Within rev-vdW-DF2, OH adsorbed on θ-TaN(0001), with a full layer of NH in the places of the next N (coverage 1.12 per nm², intact) (remark: an idealized termination; at best metastable, as a reacted form is lower in r2SCAN+rVV10; a bond of the surface opens) is found to have a shortest bond from adsorbate O to surface Ta of 1.97 Å.